Simulation summary

a single Ni adatom on Mo(100); transition-state theory on r2SCAN+rVV10 with PBEsol's prefactor (remark: this method missed its lab check on barriers; probably depends on the cell's size; the slab's magnetism may be an artefact; the prefactor is assumed, and may be tenfold off); site-exchange rate per path with a top-layer atom, 25 °C: 3.6e-08 s⁻¹; site-exchange rate per path with a top-layer atom, 100 °C: 0.00038 s⁻¹; site-exchange rate per path with a top-layer atom, 250 °C: 14 s⁻¹; site-exchange rate per path with a top-layer atom, 400 °C: 5000 s⁻¹
individual Mg atom on the (110) surface of Al; transition-state theory on r2SCAN+rVV10 (remark: this method missed its lab check on barriers; the prefactor is assumed, and may be tenfold off); site-exchange rate per path with a top-layer atom, 25 °C: 5.8e+06 s⁻¹; site-exchange rate per path with a top-layer atom, 100 °C: 8.5e+07 s⁻¹; site-exchange rate per path with a top-layer atom, 250 °C: 1.8e+09 s⁻¹; site-exchange rate per path with a top-layer atom, 400 °C: 1e+10 s⁻¹
isolated Ir_ad on Ag(111) (biaxial tension, ε = 3%); transition-state theory on RPBE with r2SCAN+rVV10's prefactor (remark: not checked against measurements; the search for paths was incomplete; a saddle lies slightly off the traced path; functionals disagree on its spin; the prefactor is assumed, and may be tenfold off); site-exchange rate per path with a top-layer atom, 25 °C: 4.5e+09 s⁻¹; site-exchange rate per path with a top-layer atom, 100 °C: 1.5e+10 s⁻¹; site-exchange rate per path with a top-layer atom, 250 °C: 5.8e+10 s⁻¹